- Be4Zn2S3Se3 in P3m1: HSE06 ΔHf -0.95 eV/atom
- ordered HgS0.75Te0.25 in R3m: LDA (remark: doubtful: it includes the strain energy of another functional's geometry) ΔHf -0.16 eV/atom
- Sn2In in C2/m: r2SCAN ΔHf 0.15 eV/atom
- VHf3N4 in P-6m2: r2SCAN+SOC ΔHf -1.58 eV/atom
- Hf3TaN3 in R3m: optB86b-vdW (remark: doubtful: it includes the strain energy of another functional's geometry) ΔHf -1.46 eV/atom
- Ni2ScSi in P6_3/mmc: AM05 ΔHf -0.78 eV/atom
- KAg2RhF6 in R-3: LDA (remark: doubtful: it includes the strain energy of another functional's geometry) ΔHf -1.64 eV/atom
- ZrHf2S2Te3Se in Cm: PET-MAD-S 1.6 (machine-learned potential) (remark: doubtful: it includes the strain energy of another functional's geometry) ΔHf -1.38 eV/atom
- SnInAu in P6_3mc: HSE06 (remark: doubtful: it includes the strain energy of another functional's geometry) ΔHf -0.11 eV/atom
- NbTaTi in P3m1: PBEsol+SOC (remark: doubtful: it includes the strain energy of another functional's geometry) ΔHf 0.01 eV/atom
- Lu4N2S2Se in C2/m: r2SCAN ΔHf -2.15 eV/atom
- Co3V2O8 in P-1: PBEsol ΔHf -1.59 eV/atom